When Ge4SnS4Te (space group R3m) is calculated with rev-vdW-DF2, the calculated band gap is 0.27 eV.
We ran DFT-HSE06 on tetragonal Au2MgS4Sn (space group No. 121) and found that its calculated band gap is 0.60 eV.
When rhombohedral Cu7S5SeTe (space group No. 160) (pressurized to 6 GPa) is calculated with DFT-r2SCAN, the calculated band gap is 0.00 eV.
We ran DFT-HSE06 on orthorhombic BeCu2GeS4 (space group No. 42) and found that its calculated band gap is 1.73 eV.
When BaGaBO4 (space group Pnma) is calculated with DFT-HSE06, the calculated band gap is 5.46 eV.
We ran DFT-HSE06 on LuCu5 (space group F-43m) and found that its calculated band gap is 0.00 eV.
When triclinic C6H7FO3 (space group No. 1) (pressurized to 2 GPa) is calculated with DD-r2SCANH, the calculated band gap is 9.18 eV.
When Ni2SnSb (space group P-6m2) (+2.25% biaxial strain in the (11-20) plane) is calculated with DFT-HSE06, the calculated band gap is 0.00 eV.
When hexagonal B6Lu2Mg (space group No. 191) (ordered P6/mmm structure with 67% unlike-atom pairs) is calculated with DFT-HSE06, the calculated band gap is 0.00 eV.
We ran BLYP on rhombohedral CrNb2TaW4 (space group No. 166) and found that its calculated band gap is 0.00 eV.
When Ag2ZnAlTe4 (space group Ama2) is calculated with DFT-r2SCAN, the calculated band gap is 0.00 eV.
We ran DFT-HSE06 on SnSc2Se4 (space group R-3m) and found that its calculated band gap is 1.27 eV.
When Sn5S2Se2Te (space group R3m) (+0.8% biaxial strain in the (10-10) plane) is calculated with DFT-r2SCAN, the calculated band gap is 0.19 eV.
When hexagonal AsHf6Sn2 (space group No. 189) is calculated with DFT-HSE06, the calculated band gap is 0.00 eV.
We ran DFT-HSE06 on tetragonal Al4Ni (space group No. 87) (+2.4% (001) biaxial strain, out-of-plane dimension fixed) and found that its calculated band gap is 0.00 eV.
We ran DFT-HSE06 on rhombohedral CaCl6Ti (space group No. 148) and found that its calculated band gap is 3.37 eV.